DFT results

Q: What does HSE06 give for a-HfO2/a-SiO2 interface with a nearby oxygen vacancy (0.3 Å into the a-HfO2 from interface 1) (remark: one site in one model; a lower structure may be missing; this method missed its lab check)?
A: The (+2/0) charge transition level above the a-HfO2 VBM is 3.16 eV.

Task: estimate the HSE06 result for a-HfO2/a-Al2O3 interface with a nearby oxygen vacancy (a-Al2O3 side, 1.9 Å from interface 2, local coordination 3 Al + 1 Hf) (remark: one site in one model; a metastable level; not converged with the cell's size; this method missed its lab check).
Answer: (+1/0) charge transition level above the a-HfO2 VBM 3.08 eV, CTL (+1/0) depth below the a-HfO2 CBM 2.48 eV, (+1/0) charge transition level above the a-Al2O3 VBM 2.91 eV and CTL (+1/0) depth below the a-Al2O3 CBM 2.53 eV